Computed values

According to r²SCAN, Fe14Ga3Ge4V7 (Immm, orthorhombic) has a largest atomic magnetic moment of 1.95 μB, a magnetisation μ0M of 0.00 T and an absolute value of the spin polarization at EF of 0.0 %.